Crystal & Space group & System & Functional & Remark & Result \\
\hline
rhombohedral ordered Ga$_{0.5}$Al$_{0.5}$N & R3m & - & PBEsol & without LO-TO splitting & highest zone-center phonon 707 cm-1 \\
orthorhombic AlB$_{5}$N$_{6}$ & Amm2 & pressurized to 3 GPa & LAK & - & electron effective mass 0.56 m_e \\